Computed values

Task: estimate the ωB97M-V//r²SCAN+rVV10 result for H2O2 adsorbed on amorphous Al2O3 with 7.2 OH per nm² (coverage 0.90 per nm², intact) (remark: not checked against measurements; one small patch, and a learned potential made the glass; the surface is metastable, as it has a lower form).
Answer: adsorption energy (negative if bound) -1.24 eV